DFT results

At the r2SCAN on r2SCAN+rVV10 geometries level, a Mo atom (in Cl4Mo; bonded to 4 Cl, and to 2 Ir of the surface) of the adsorbed product of the step MoCl5 → MoCl4* + Cl* on bare Ir(111) slab (θ = 0.98 nm⁻²) (remark: the product may have lower forms) shows a Bader charge on Mo in the ground state of 1.58 e, a Bader charge of Mo with the core hole (hole charge included) of 1.20 e, a Mo local magnetic moment (spin part, ground state) of 0.98 μB, a local spin moment m_s(Mo) with the core hole present of 1.57 μB and an increase in the adsorbate's Bader electron population with the core hole (an overestimate of the charge transfer) of 1.18.

According to PBEsol on r2SCAN+rVV10 geometries, In/V co-substituted anatase TiO2 with 1 In and 1 V on the Ti sublattice per 16 f.u. (lowest-energy configuration found, zero stress, space group P1, axes of the ideal anatase cell with a ≤ b) (remark: not checked against measurements) has a mean Born effective charge Z*_aa of In of 3.84 e, a site-averaged b-axis Born effective charge of indium of 3.72 e, a site-averaged BEC of In along c of 3.95 e, a mean Born effective charge Z*_aa of O of -3.13 e, a site-averaged b-axis Born effective charge of oxygen of -3.05 e and a site-averaged BEC of O along c of -2.76 e.

At the PBEsol level, an α-In2Se3-type monolayer of In2Se2Te (Se-In-Te-In-Se from the bottom) (in a form with sixfold metals and the middle anion centred (AbCaB), on the polar form's lattice) (remark: not checked against measurements; rough, as the gap is nearly or fully closed; the gap closes away from the polar form, so it's sensitive to the k-mesh) shows a ΔE relative to the polar phase of -42.71 meV per 5-atom cell.

According to r2SCAN on r2SCAN+rVV10 geometries, an N atom (in C9H24HfN3; bonded to 2 C and Hf, and to Zr of the surface) of the adsorbed product of the step O-H* + Hf(NEtMe)4 → O-Hf(NEtMe)3* + HNEtMe on hydroxylated m-ZrO2(-111) with 2.3 terminal OH, 2.3 bridging OH and 2.3 H2O per nm² (θ = 0.75 nm⁻²) (remark: the product may have lower forms) has a Bader charge on N in the ground state of -1.31 e, a Bader charge of N with the core hole (hole charge included) of -1.21 e and an increase in the adsorbate's Bader electron population with the core hole (an overestimate of the charge transfer) of 0.21.

According to r2SCAN+rVV10, a ferroelectric o-phase (Pca21) Hf0.5Zr0.5O2 (001) layer between two grounded O-terminated RuO2 (100) contacts (8 cation planes thick, ordered alloy, rutile RuO2 strained to fit the film, abrupt single-domain model, polarization counted from cubic fluorite, with 1 O added for each outermost cation at its top interface, polarized away from the top interface, at the interface that the polarization points away from) (remark: not checked against measurements; the film reconstructed here) has a d_int (last cation plane of the film to first plane of the electrode) of 2.21 Å, a buckling of the first electrode layer of 0.63 Å, a QTAIM charge per unit area on the closer half of the electrode of 1.37 e/nm², a mean Bader charge on the outermost oxygen atoms of the film of -0.75 e and a maximum protrusion of film oxygen beyond the film's outermost cations of 1.69 Å.

At the LAK on r2SCAN geometries level, an H atom (of a hydroxyl; nearest O at 0.992 and 1.73 Å; its O has Zn at 1.92 Å (which has 4 O), In at 2.46 Å (4 O), In at 2.59 Å (6 O)) at interstitial H (charge -1; as a hydroxyl; nearest metals Zn at 2.5 Å, In at 2.8 Å, In at 3.0 Å, In at 3.1 Å and Zn at 3.2 Å) in amorphous In-Ga-Zn-O (In:Ga:Zn = 2:1:2) (remark: such values missed their lab check, which had only other elements; a learned potential made the glass; metals trap two of the electrons, and in HSE06 such forms are almost never as stable as charge +1) shows a ²H quadrupolar coupling constant (C_Q) of 0.214 MHz and a η (EFG) of 0.05.

According to harmonic transition-state theory on optB88-vdW//rev-vdW-DF2, the reaction CH3CH* → CH3C* + H* on Ni/Si-terminated NiSi(010) (axes b < a < c) (remark: the same calculation in rev-vdW-DF2 missed its lab check on barriers) has a lg(k_fwd/s⁻¹) at 200 °C of 4.7, a lg(k_fwd/s⁻¹) at 300 °C of 6.2, a lg(k_fwd/s⁻¹) at 400 °C of 7.2 and a log10 of the reverse rate constant in s⁻¹ at 300 °C, per site at unit coverages of 7.4.

According to r2SCAN+rVV10, an adatom of Sn on free-standing monolayer phosphorene (remark: not checked against measurements) has a charge-neutral formation energy, α-Sn reference of 1.57 eV.

At the r2SCAN ΔSCF on r2SCAN+rVV10 geometries level, a C atom (in C2H6N; bonded to 3 H and N; one of 2 alike) of the adsorbed product of the step ZrCp(NMe2)3 → Zr(C5H5)(NMe2)2* + NMe2* on bare, unpassivated (100) TiN (θ = 0.86 nm⁻²) (remark: not checked against measurements; the program warned about the relaxation's electronic state; the product may have lower forms; the hole is probably overscreened in this small cell) shows a C 1s binding energy plus the adsorbate-free surface's work function, minus the 1s binding energy of C bonded to 3 H and N in gas-phase ZrCp(NMe2)3 of -1.89 eV and a final-state (screening) part of the C 1s shift (relative to C bonded to 3 H and N in gaseous ZrCp(NMe2)3, after adding the adsorbate-free surface's work function) of -1.81 eV.

At the r2SCAN+rVV10 level, a C atom (in C4H11O3Si; bonded to 2 H, O and C; one of 2 alike) of the adsorbed product of the step O-Si(OEt)3* + H2O → O-Si(OH)(OEt)2* + EtOH (earlier: Si(OEt)4 binds at O-H and loses OEt as EtOH) on am-InGaZnO4 with a surface OH concentration of 6.9 per nm² (θ = 0.86 nm⁻²) (remark: one small patch, and a learned potential made the glass; the surface is metastable, as it has a lower form; the product may have lower forms) shows a length of the shortest carbon–hydrogen bond of 1.09 Å, a longest C–H bond of 1.10 Å, a C–O bond length of 1.43 Å, an interatomic distance between bonded C atoms of 1.52 Å and a Δz above the uppermost heavy atom of the adsorbate-free surface of 1.5 Å.

At the r2SCAN on HSE06 geometries level, a rhenium atom occupying a magnesium lattice site in B1 MgO (charge +2, spin 3/2, about Oh symmetry, nucleus: Mg with 6 O at 2.05 to 2.15 Å, 3.04 Å from the atom with the most spin, mean of 12 alike) shows a C_Q(²⁵Mg) of -2.21 MHz and an integrated spin magnetization in the atom's Voronoi volume of 0.003 electrons.

At the r2SCAN+rVV10//rev-vdW-DF2 level, Si3H8(ads) → SiH3SiH2(ads) + SiH3(ads) on Si-terminated TiSi2(111) (C54 phase) precovered with 1.7×10¹⁴ C6H6 per cm² (A = 1.82 nm²) (remark: the same calculation in rev-vdW-DF2 missed its lab check on clean surfaces' barriers; it binds differently on the clean surface; the clean surface's cell may differ in width) shows a transition-state destabilization relative to the clean surface, both energies referenced to the gas (positive = less stable) of 0.53 eV.